hybrid DFT (HSE06) run on C-type yttrium sesquioxide, Pt_i center (remark: a lower state may be missing; spin-orbit coupling matters here, and is left out; less sure for a partly filled d or f shell; a charge may not be stable; the carriers may be the host's own; the host's gap may be too narrow; this method missed its lab check) finished: (2-/3-) level relative to the valence band maximum = 5.56 eV, (2-/3-) level's depth below the conduction band minimum = 0.09 eV
transition-state theory on r²SCAN+rVV10 run on amorphous SiO2 with 4.1 OH per nm², (cyclopentadienyl)tris(dimethylamido)hafnium adsorbed on a full inhibitor layer of butylphosphonic acid (bound by BuPO3H2 + OH* → PC4H10O3* + H2O; 3.4 per nm²), less one molecule per cell,, 1.45 nm² cell, gas at 10 Pa (remark: not checked against measurements; one patch of a glass that a learned potential made; the slab has a lower form; with estimated vibrations) finished: common logarithm of the fraction of sites occupied by the intact molecule at equilibrium at 250 °C, disregarding reactions = -6.2
r²SCAN+rVV10//rev-vdW-DF2 run on breakup of surface-bound Rh(CH2CHCH2)3 into adsorbed Rh(CH2CHCH2)2 and CH2CHCH2 fragments on the (111) face of rhodium already carrying 3.8 NH per square nanometer, 1.57 nm² cell (remark: the same calculation in rev-vdW-DF2 missed its lab check on clean surfaces' barriers; only an estimate, as no saddle converged; the slab's lower magnetic state isn't used) finished: forward activation barrier from the adsorbed reactant = 0.44 eV
B2GP-PLYP-D3(BJ)//ωB97X-D3(BJ) run on the gas-phase dissociative electron attachment e⁻ + Hf(NMe2)3(OiPr) → Hf(NMe2)2(OiPr)⁻ + NMe2 (remark: not checked against measurements) finished: 0 K thermochemical threshold energy = 3.93 eV
PBE0-D3(BJ)//ωB97X-D3(BJ) run on the gas-phase dissociative electron attachment e⁻ + C2H3Cl → CH2CCl + H⁻, parent molecule: chloroethylene (remark: not checked against measurements) finished: 0 K thermochemical threshold energy = 3.86 eV
harmonic transition-state theory on rev-vdW-DF2 run on reaction iPr-dad* → 2 CH3CH(CH3)NCH* on Al/Co-terminated CoAl(110), iPr-dad: 1,4-diisopropyl-1,4-diazabutadiene (remark: this method missed its lab check on barriers) finished: log10 of the forward rate coefficient in s⁻¹ at 200 °C = 9.9, log10 of the forward rate coefficient in s⁻¹ at 300 °C = 10.5, log10 of the forward rate coefficient in s⁻¹ at 400 °C = 10.9, log10 of the reverse rate constant in s⁻¹ at 300 °C, per site at unit coverages = 4.4, reactive sticking coefficient at 300 °C (log10) = 0.0
DFT (r2SCAN) run on AlN (P63mc), As on N's site at the prismatic stacking fault on (11-20), with a shift of 1/2[1-101], charge 0 finished: arsenic Bader net charge at the nearest site to the fault plane = -2.29 e, d_min(As–X) at the site nearest the fault plane, X = any neighboring atom = 2.228 Å, Bader charge on As in the bulk-like region far from the fault = -2.31 e, d_NN(As) far from the fault = 2.231 Å, relaxation volume Ω_rel in the bulk-like region distant from the fault = 17.8 Å³
r²SCAN+rVV10 run on amorphous Ta2O5 with 4.7 OH/nm², acetylacetone (enol) adsorbed, 1.27 nm² cell (remark: not checked against measurements; one patch of a glass that a learned potential made; the slab has a lower form) finished: molecular ΔE_ads (negative for binding) = -1.36 eV
PBE0-D3(BJ)//ωB97X-D3(BJ) run on gas-phase DEA reaction SeHF + e⁻ → SeH⁻ + F (remark: not checked against measurements) finished: 0 K thermochemical threshold energy = 1.11 eV
DD-RSH-CAM run on 3R-moly disulfide, Se_S center, on the 3a site with 3 Mo neighbours at a mean 2.40 Å finished: single stable charge state of the dopant = 0.00 e
r²SCAN+rVV10 run on bare Ru(0001), inhibitor layer of butylphosphonic acid (bound by BuPO3H2 → PC4H10O3* + ½ H2), 1.57 nm² cell (remark: this method missed its lab check on layers' densities and losses) finished: reaction energy per newly adsorbed molecule as the surface density rises from 0 to 0.6 molecules/nm² = -2.27 eV, reaction energy per newly adsorbed molecule as the surface density rises from 0.6 to 1.3 molecules/nm² = -2.93 eV, reaction energy per newly adsorbed molecule as the surface density rises from 1.3 to 1.9 molecules/nm² = -2.78 eV, reaction energy per newly adsorbed molecule as the surface density rises from 1.9 to 2.5 molecules/nm² = -2.30 eV, reaction energy per newly adsorbed molecule as the surface density rises from 2.5 to 3.2 molecules/nm² = -2.65 eV, reaction energy per newly adsorbed molecule as the surface density rises from 3.2 to 3.8 molecules/nm² = -2.69 eV
DFT (r2SCAN) run on amorphous In-Ga-Zn oxide (In:Ga:Zn = 5:1:6), Zn atom (bonded to 4 O; 3.36 Å from the defect) at an O vacancy (charge +2; the missing O was bonded to 2 In and 2 Zn; nearest metals Zn at 2.0 Å, Zn at 2.4 Å, In at 2.4 Å, In at 2.7 Å and Zn at 3.0 Å) (remark: not checked against measurements; a learned potential made the glass; without the cell's charged background, about 0.2 eV higher per unit of positive charge; with the core hole its sign may differ) finished: initial-state Zn 1s core-level shift (CLS) from the mean Zn binding energy in the defect-free film = 0.26 eV, Zn 1s binding energy shift in the initial-state approximation, relative to the same atom without the defect = 0.34 eV
B3LYP-D4/C-PCM run on intermediate in the aqueous cleavage of the Si-O bond of Si(C2H5)(OH)2-OSiH3 (a cluster model of a low-k film or a silane's monolayer) by water (helped by H3PO4), 3 further explicit waters, etchant at 1 mol/L, associative path; at this point: adduct finished: interatomic distance r(Si-O) for the bond to the departing group = 1.751 Å
transition-state theory on r²SCAN+rVV10 run on H-terminated Si(100)-(2×1), one H per dimer atom, etch step (*Si)SiH3 + *Si-H → *Si-*Si + SiH4(g), where the two that stay were already bonded before the step (SiH4 leaving, with a neighbour's H; once the site has reacted with 2 H2), 1.18 nm² cell (remark: this method missed its lab check on barriers; a lower path may exist) finished: log10 of the barrier-crossing rate constant in s⁻¹ at 25 °C = -19.9, log10 of the barrier-crossing rate constant in s⁻¹ at 250 °C = -5.6, log10 of the barrier-crossing rate constant in s⁻¹ at 600 °C = 2.0
r²SCAN+rVV10 run on tetragonal (P42/nmc) Hf0.5Zr0.5O2 with Ba on 3.12% of the cation sites and compensating vacancies on 1.56% of the O sites, clamped to the polar phase's (111) plane at -2% biaxial strain, in its own lowest orientation, one quasi-random Zr16Hf15BaO63 cell (remark: the tetragonal cell is distorted, and is tetragonal only on average) finished: effective coordination number of oxygen = 3.3, mean bond distance of O to its bonded neighbours = 2.136 Å
LAK on r²SCAN geometries run on amorphous mixed oxide of indium, gallium and zinc in the atomic proportions 4:2:3, O atom (bonded to 1 In, 1 Ga and 2 Zn; 2.85 Å from the defect) at an O vacancy (charge 0; the missing O was bonded to 1 In and 2 Ga; nearest metals Ga at 1.5 Å, In at 1.7 Å, Ga at 2.9 Å, In at 3.0 Å and Zn at 3.2 Å) (remark: such values missed their lab check; a learned potential made the glass) finished: ¹⁷O quadrupole coupling constant (C_Q) = 2.05 MHz
DFT-LDA run on monoclinic (P21/c) Hf0.5Zr0.5O2, clamped to the polar phase's (001) plane at +2% biaxial strain, in its own lowest orientation, one quasi-random Hf16Zr16O64 cell (remark: not checked against measurements) finished: orientationally averaged static dielectric constant, clamped cell = 18.3, out-of-plane static dielectric constant at constant strain, long and twofold axes lying in the film plane = 21.0, mean electronic dielectric constant = 5.12, smallest principal value of ε_r^S (static) = 15.3, intermediate principal static dielectric constant at constant strain = 18.5, largest eigenvalue of the static dielectric tensor at fixed strain = 21.0
PBE0-D3(BJ)/SMD//B3LYP-D4 run on Si–N bond cleavage by F⁻ in the silicon nitride cluster model Si(NH2)3-NHSi(NH2)3 in aqueous solution, 3 further explicit waters, etchant at 1 mol/L, associative path (remark: this method missed its lab check) finished: ΔG_RC relative to isolated reactants (T = 25 °C) = 20.8 kJ/mol, ΔG‡(TS1) vs. separated reactants (Si–F formation, 25 °C) = 68.0 kJ/mol, free energy of intermediate 1 (adduct) at 25 °C with respect to the separated reactants = 46.7 kJ/mol, ΔG‡(TS2, H transfer) measured from the separated reactants at 25 °C = 67.8 kJ/mol, Gibbs energy ΔG of the 2nd intermediate (addition complex) relative to the infinitely separated reactants at 25 °C = 61.5 kJ/mol, relative Gibbs energy of TS3 (Si-N scission, 25 °C, separated reactants = 0) = 71.7 kJ/mol
r²SCAN+rVV10 run on non-crystalline Si3N4 with 4.3 surface NH2 and 4.3 surface NH per square nanometer, RuO4 adsorbed on a full inhibitor layer of octylphosphonic acid (bound by OctPO3H2 + NH2* → PC8H18O3* + NH3; 4.3 per nm²), 1.16 nm² cell (remark: not checked against measurements; one patch of a glass that a learned potential made; the slab has a lower form) finished: molecular ΔE_ads (negative for binding) = -0.47 eV
DFT (PBEsol) run on wurtzite AlN co-doped with Mg (8.33% of cation sites) and Si (8.33% of cation sites), (0001) film at +1% biaxial strain, one quasi-random Al40Mg4Si4N48 cell (remark: the same calculation in r2SCAN+rVV10 missed its lab check) finished: thickness-extensional coupling factor squared, k_t² = 10.3 %
r²SCAN-D4//PBE0-D3(BJ) run on the gas-phase reaction Sc(OEt)3 + NH3 → Sc(NH2)(OEt)2 + EtOH (remark: not checked against measurements; the saddle lies below the separated products; the reactants first form a complex; the barrier from the reactants' complex may be much higher) finished: one-step activation enthalpy at 298 K relative to the separated reactants = -31.3 kJ/mol
HSE06 on r²SCAN geometries run on amorphous In-Ga-Zn oxide (In:Ga:Zn = 2:1:1), O atom (bonded to 3 In and 1 Zn at 1.98 to 2.31 Å), defect-free, quenched sample 7 (remark: such values missed their lab check; a learned potential made the glass) finished: ¹⁷O quadrupole coupling constant (C_Q) = -2.38 MHz
LAK on r²SCAN geometries run on underdense amorphous InGaZnO4 of density 5.24 g/cm³, O atom (bonded to 2 In, 1 Ga and 1 Zn; 3.26 Å from the defect) at an O vacancy (charge 0; the missing O was bonded to 1 In, 1 Ga and 1 Zn; nearest metals Ga at 1.5 Å, In at 1.9 Å, Zn at 3.0 Å, Zn at 3.4 Å and Zn at 3.7 Å) (remark: such values missed their lab check; a learned potential made the glass) finished: ¹⁷O quadrupole coupling constant (C_Q) = 2.61 MHz
scalar-relativistic r²SCAN run on an isolated pair of neutral Br and Ba atoms, lowest electronic state found, spin-unrestricted finished: N_α − N_β at R = 1.6 Å = 1, N_α − N_β at R = 1.8 Å = 1, N_α − N_β at R = 2 Å = 1, N_α − N_β at R = 2.2 Å = 1, N_α − N_β at R = 2.4 Å = 1
r²SCAN on r²SCAN+rVV10 geometries run on amorphous Si4O5N2, one NH3 molecule (remark: not checked against measurements; a learned potential made the glass) finished: solution energy at the most stable site (relative to the free gas, negative if bound, median of 5 cells) = -0.80 eV
LAK run on Lu5In3 (P63/mcm), r2SCAN structure (remark: a lower, magnetic state may exist) finished: product of bulk resistivity and electron mean free path for current along a, with constant mean free path = 26.5 ×10⁻¹⁶ Ω m², ρ₀λ product along c (constant mean free path approximation) = 21.3 ×10⁻¹⁶ Ω m², ρ_0λ from the directionally averaged conductivity in the constant-mean-free-path approximation = 24.5 ×10⁻¹⁶ Ω m²
r²SCAN+rVV10 run on B1-phase AlN with Gd occupying 4.17% of cation sites, stress-free, one quasi-random Al46Gd2N48 cell finished: mean atomic charge of Al from Bader analysis = 2.54 e, mean atomic charge of Gd from Bader analysis = 1.87 e, mean atomic charge of N from Bader analysis = -2.51 e
DFT (r2SCAN) run on amorphous In-Zn oxide (In:Zn = 5:1), In atom (bonded to 5 O; 2.74 Å from the defect) at an O vacancy (charge +2; the missing O was bonded to 3 In; nearest metals In at 2.0 Å, In at 2.3 Å, In at 2.7 Å, In at 3.2 Å and In at 3.3 Å) (remark: not checked against measurements; a learned potential made the glass; without the cell's charged background, about 0.2 eV higher per unit of positive charge; with the core hole its sign may differ) finished: initial-state In 1s core-level shift (CLS) from the mean In binding energy in the defect-free film = 0.09 eV, In 1s binding energy shift in the initial-state approximation, relative to the same atom without the defect = 0.18 eV
ωB97M-V//ωB97X-D3(BJ) run on unimolecular decomposition of the isolated, weakly bound CH3Cl⁻ complex to CH2Cl⁻ and atomic H (remark: not checked against measurements) finished: energy change on dissociation at 0 K = 3.69 eV
LAK on r²SCAN geometries run on amorphous mixed oxide of indium, gallium and zinc in the atomic proportions 2:1:2, In atom (bonded to 5 O; 3.50 Å from the defect) at an O vacancy holding two H (charge +2; as one H on metal and a hydroxyl; the missing O was bonded to 2 In, 1 Ga and 1 Zn; nearest metals Zn at 1.9 Å, In at 2.2 Å, Ga at 2.4 Å, In at 2.6 Å and Zn at 3.2 Å) (remark: such values missed their lab check, which had only other elements; a learned potential made the glass) finished: indium-115 quadrupolar coupling C_Q = 302 MHz
DFT-LDA run on polar orthorhombic (Pca21) Hf0.5Zr0.5O2 with Si on 3.12% of the cation sites and uncompensated vacancies on 1.56% of the O sites, stress-free, one quasi-random Zr16Hf15SiO63 cell, uniform polarization reversal with the polar and spacer layers swapping roles (remark: not checked against measurements) finished: reaction energy of polarization switching, E_final − E_initial, without dopant rearrangement = 8.0 meV per formula unit, P_sp (half the switching charge along c) = 53.6 μC cm⁻²
rev-vdW-DF2 run on TiCl4(ads) on clean Nb(110), coverage 0.81 per nm², intact (remark: the same calculation in r2SCAN+rVV10 missed its lab check) finished: energy of adsorption, negative when adsorption is favorable = -4.31 eV